First-principles data

Task: estimate the HSEsol result for the MoV2O6 (001) surface in P4_2/mnm (12.3 Å slab) (remark: doubtful: it includes the strain energy of another functional's geometry).
Answer: surface formation energy 0.0 J/m2

Task: estimate the DD-r²SCANH result for NiCs2Cl5 in I4mm.
Answer: highest spin moment of any atom 1.241 μB